r2SCAN run on tetragonal KMgO8 in I-4c2 finished: largest atomic moment = 0.29 μB, magnetisation = 0.08 T, lead of parallel spins over the best other order = -6 meV per magnetic atom
r2SCAN run on trigonal F6MnNaTi in P321 (remark: the magnetic order is undecided) finished: largest atomic moment = 4.25 μB, magnetisation = 0.07 T, lead of parallel spins over the best other order = -1 meV per magnetic atom